Calculated properties

According to HSE06@PBE, the (110) facet of zinc-blende gallium monophosphide (9.7 Å thick film) has a calculated minimum vertical band gap of 2.410 eV. Measurements on bulk GaP (zincblende, F-43m) find a smallest direct gap of 2.89 eV (0 K).

At the PBE+D3(BJ) level, the (001) facet of theta-aluminum(III) oxide (C2/m, No. 12) (5.5 Å thick film) shows a calculated minimum vertical band gap of 3.109 eV. In the lab, bulk Al2O3 (α, R-3c) shows a band gap of 8.8 eV (300 K).

According to HSE06, the (110) facet of diamond cubic elemental silicon (H-passivated thin film, t = 17.4 Å) has a calculated minimum vertical band gap of 1.514 eV. In experiments on bulk Si (diamond, Fd-3m), the smallest direct gap is 3.45 eV (single crystal, onset of direct transitions).

At the PBE level, ZnSiN2 (R-3m) shows a calculated minimum vertical band gap of 2.698 eV.

According to HSE06@PBE, ordered In0.75Ga0.25S (Cm, No. 8) has a calculated minimum vertical band gap of 1.538 eV.

According to HSE06@PBE, a sheet of MoSSe (C2/m, No. 12) (thickness 1 layer) has a calculated minimum vertical band gap of 2.251 eV.

According to revPBE, a (0001) film of Ga13C2 (about 12 Å thick) (remark: doubtful: the gap is so narrow that the bands may be crossed or inverted) has a calculated minimum vertical band gap of 0.232 eV.

According to PBE, the (11-20) facet of InAlPAs (R3m, No. 160) (8.2 Å thick film) has a calculated minimum vertical band gap of 1.647 eV.

At the HSE06 level, ordered Al0.5In0.5N (R-3m, No. 166) shows a calculated minimum vertical band gap of 3.760 eV. Experiment gives Al0.5In0.5N (alloy, wurtzite, P63mc) an optical gap of 2.56 eV (film, sputtered on sapphire, degenerate n-type 10^20-10^21 cm-3, Burstein-Moss shifted).

According to revPBE, the (010) surface of TiO2 (Pnma) (3.7 Å film) has a calculated minimum vertical band gap of 3.346 eV. In the lab, bulk TiO2 (anatase, I41/amd) shows a smallest direct gap of 3.5 eV.

At the PBE0@PBE level, orthorhombic barium dichloride (Pnma, No. 62) shows a calculated minimum vertical band gap of 7.140 eV.

At the rev-vdW-DF2 level, a sheet of 3R-WS2 (R3m) (3 layers) shows a calculated minimum vertical band gap of 1.758 eV. In the lab, bulk WS2 (3R, R3m) shows a smallest direct gap of 2.06 eV (77 K, A exciton transition energy, exciton binding not added).